RbK5Cl6 (C2/m)
functional: PBEsol
shortest Cl–neighbor distance in the first coordination shell: 3.085 Å
longest Cl bond length in the first coordination shell: 3.215 Å